Simulation summary

| compound | space group | functional | remark | mixing energy relative to Mn5Ge3 and Fe5Ge3 in the Im-3m structure [meV atom⁻¹] |
|---|---|---|---|---|
| manganese iron germanide MnFe4Ge3 | Im-3m | DFT-HSE06 | doubtful: it includes the strain energy of another functional's geometry | 12.27 |